r²SCAN gives digallium trisulfide (C2/m, No. 12) a net magnetic moment μ of 0.00 μB/atom.
r²SCAN predicts that Na<sub>2</sub>CdO<sub>2</sub> (Pbcn, No. 60) has a net magnetic moment μ of 0.00 μB/atom.
r²SCAN gives GdNiP (I4<sub>1</sub>md, No. 109) a net magnetic moment μ of 2.41 μB/atom.
r²SCAN gives Ba<sub>2</sub>ZrTiN<sub>4</sub> (P4/nmm, No. 129) a net magnetic moment μ of 0.00 μB/atom.
PBE predicts that RbMg<sub>2</sub>IO<sub>6</sub> (P-31m, No. 162) has a net magnetic moment μ of 0.00 μB/atom.
r²SCAN gives BaMnAs (P4/nmm, No. 129) a net magnetic moment μ of 0.00 μB/atom.
HSE06 gives SrCa(O<sub>2</sub>)<sub>2</sub> (I-42d, No. 122) a net magnetic moment μ of 0.00 μB/atom.
r²SCAN gives SrP2O6 (C2221) a net magnetic moment μ of 0.00 μB/atom.
r²SCAN+U+rVV10 gives Mn<sub>2</sub>OCl<sub>2</sub> (I-4m2, No. 119) a net magnetic moment μ of 0.00 μB/atom.
r²SCAN gives Y<sub>2</sub>Cu<sub>2</sub>GaGe (P-6m2, No. 187) a net magnetic moment μ of 0.00 μB/atom.
PBE gives germanium oxide (I2<sub>1</sub>3, No. 199) a net magnetic moment μ of 0.00 μB/atom.
r²SCAN gives Ti<sub>4</sub>V<sub>3</sub>C<sub>2</sub>N<sub>5</sub> (R-3m, No. 166) a net magnetic moment μ of 0.00 μB/atom.
r²SCAN gives MnRuOs (Amm2, No. 38) a net magnetic moment μ of 0.00 μB/atom.
PBE predicts that MnCrF5 (C2/c) has a net magnetic moment μ of 0.00 μB/atom.
r²SCAN+U predicts that Ca2Fe2O5 (Cmce) has a net magnetic moment μ of 0.00 μB/atom.
r²SCAN gives barium titanium trisulfide (P2<sub>1</sub>, No. 4) a net magnetic moment μ of 0.00 μB/atom.
r²SCAN+rVV10 predicts that CsZn3AlSe5 (P2221) has a net magnetic moment μ of 0.00 μB/atom.
r²SCAN predicts that CsBaCuC4 (R3m) has a net magnetic moment μ of 0.00 μB/atom.
r²SCAN gives RaRu<sub>2</sub>O<sub>6</sub> (P-31m, No. 162) a net magnetic moment μ of 0.67 μB/atom.
PBE gives KY<sub>2</sub>CuSe<sub>4</sub> (Cmcm, No. 63) a net magnetic moment μ of 0.00 μB/atom.
r²SCAN gives EuAu2InO4 (P2/m) a net magnetic moment μ of 0.75 μB/atom.
r²SCAN+rVV10 predicts that CaSnS<sub>2</sub> (Cmcm, No. 63) has a net magnetic moment μ of 0.00 μB/atom.
r²SCAN gives CaRhBi (P-62m, No. 189) a net magnetic moment μ of 0.00 μB/atom.
r²SCAN+rVV10 gives CuAlP<sub>2</sub>Se<sub>6</sub> (R3, No. 146) a net magnetic moment μ of 0.00 μB/atom.
r²SCAN+rVV10 predicts that PdSe<sub>6</sub>Br<sub>2</sub> (P-1, No. 2) has a net magnetic moment μ of 0.00 μB/atom.
r²SCAN+D4 predicts that AgS (P-3m1, No. 164) has a net magnetic moment μ of 0.00 μB/atom.
PBE predicts that Rh<sub>2</sub>Ga (P-62m, No. 189) has a net magnetic moment μ of 0.00 μB/atom.
r²SCAN+rVV10 predicts that Cs2MoO2F4 (I4/mmm) has a net magnetic moment μ of 0.00 μB/atom.
r²SCAN gives BaMg(BF4)F3 (R-3) a net magnetic moment μ of 0.00 μB/atom.
r²SCAN+rVV10 gives Tl<sub>2</sub>ReCl<sub>6</sub> (Fm-3m, No. 225) a net magnetic moment μ of 0.00 μB/atom.
r²SCAN predicts that BaZn (Cmcm, No. 63) has a net magnetic moment μ of 0.00 μB/atom.
r²SCAN predicts that LiEu<sub>2</sub>CuSb<sub>2</sub> (Pmmn, No. 59) has a net magnetic moment μ of 2.33 μB/atom.